DFT results

At the r²SCAN+rVV10 level, GeCl₄ (space group P2₁/c, #14) shows a computed least direct gap of 4.66 eV.
At the r2SCAN meta-GGA level, KCrZrS₄ (space group Pm, #6) shows a shear modulus of 21.5 GPa, a Young's modulus of 54.1 GPa, a Poisson ratio of 0.26, a density of 3.02 g/cm³, a hydrostatic bulk modulus of 34.7 GPa and a universal anisotropy index of 2.7.
At the r2SCAN meta-GGA level, Cs2ZnSn (space group Cmcm) shows a quadrupole coupling size (Zn) of 38.3 MHz, a highest NQR line (Zn) of 11.2 MHz, a field gradient Vzz (Sn) of 1.76 ×10²¹ V/m² and a field gradient's asymmetry (Sn) of 0.43.
At the r²SCAN+rVV10 level, Cs₃AuSe₂ (space group R3̄c, #167) shows a field gradient Vzz (Cs) of 5.71 ×10²¹ V/m², a field gradient's asymmetry (Cs) of 0.80, a quadrupole coupling size (Cs) of 0.474 MHz, a highest NQR line (Cs) of 0.095 MHz, a field gradient Vzz (Se) of 23.3 ×10²¹ V/m² and a field gradient's asymmetry (Se) of 0.00.
According to r²SCAN with spin–orbit coupling, Hf₃Co₂In₃ (space group P6̄2m, #189) has an orbital moments (spins along c, Co) of 0.060 μB and an orbital moments (spins along a, Co) of 0.075 μB.
According to r2SCAN meta-GGA, LaC2AtO6 (space group C2/c) has a mean Bader charge (La) of 2.35 e, a mean Bader charge (C) of 2.38 e, a mean Bader charge (At) of 0.64 e and a mean Bader charge (O) of -1.29 e.
At the r²SCAN+rVV10 level, AcHBrCl (space group R3m, #160) shows an electron mass (in the ab plane) of 0.69 m_e and an electron mass (along c) of 1.3 m_e.
According to r2SCAN meta-GGA, Ti5InSb2 (space group I4/mcm) has a plasma frequency of 2.02 eV, a rms Fermi velocity of 2.15 ×10⁵ m/s, a resistivity times mean free path of 28.8 ×10⁻¹⁶ Ω m², a lowest plasma frequency of 1.22 eV, a highest plasma frequency of 3.05 eV and a resistivity times mean free path along best axis of 13.9 ×10⁻¹⁶ Ω m².
At the HSE06 hybrid DFT level, Sr2PtAs3 (space group Fmmm) shows a computed band gap of 0.00 eV.
According to r2SCAN meta-GGA, Y₂PtGa₃ (space group Fmmm, #69) has a wavelength (dip in reflectance) of 400 nm and a reflectance (dip in reflectance) of 40 %.
According to r²SCAN+rVV10, C8H7ClN2 (space group C2/c) has a distance to the next valence band of 0.00 eV.
At the r2SCAN meta-GGA level, SrCaMg6 (space group Amm2) shows a mean Bader basin volume (Sr) of 22.8 Å³, a mean Bader basin volume (Ca) of 17.7 Å³ and a mean Bader basin volume (Mg) of 31.2 Å³.